According to DFT (PBEsol), Sn4GeTe5 (I4) (+1.12% shear strain between [100] and [001]) (remark: doubtful: the cells may differ in a second way, such as a distortion that only some of them made, so their differences needn't come from the stated change; without LO-TO splitting) has a top zone-centre optical mode of 117 1/cm. At the BEEF-vdW level, SrCa3S4 (Cmmm, No. 65) (remark: without LO-TO splitting) shows a top zone-centre optical mode of 266 1/cm. According to DFT (PBEsol), TaNiSi (P-62m, No. 189) (remark: without LO-TO splitting) has a top zone-centre optical mode of 435 1/cm. According to DFT (PBEsol), Ti2Co2Cu (Immm, No. 71) (remark: without LO-TO splitting) has a top zone-centre optical mode of 334 1/cm. At the DFT (PBEsol) level, Cu2CdTiS4 (I-42m, No. 121) (-1% uniaxial strain along [100]) (remark: without LO-TO splitting) shows a top zone-centre optical mode of 414 1/cm. According to r2SCAN meta-GGA, GaAl3N4 (P3m1, No. 156) (at 5 GPa) (remark: without LO-TO splitting) has a top zone-centre optical mode of 855 1/cm. At the PET-MAD-S 1.6 (machine-learned potential) level, TaNb4N5 (P-6m2) (remark: without LO-TO splitting) shows a top zone-centre optical mode of 788 1/cm. According to GFN1-xTB (tight binding), Be4Te3Se (Amm2, No. 38) (remark: without LO-TO splitting) has a top zone-centre optical mode of 706 1/cm. According to BLYP, wurtzite MgTe (P63mc, No. 186) (-3% uniaxial strain along [11-20]) (remark: without LO-TO splitting) has a top zone-centre optical mode of 251 1/cm. At the HSE06 hybrid DFT level, rutile NbO2 (P42/mnm, No. 136) (on the lattice of MoO2) (remark: without LO-TO splitting) shows a top zone-centre optical mode of 617 1/cm. According to DFT-LDA, InGa4P3As2 (I-4m2) (remark: without LO-TO splitting) has a top zone-centre optical mode of 369 1/cm. According to r2SCAN meta-GGA, ZnIn2SnN4 (I-4, No. 82) (remark: without LO-TO splitting) has a top zone-centre optical mode of 623 1/cm.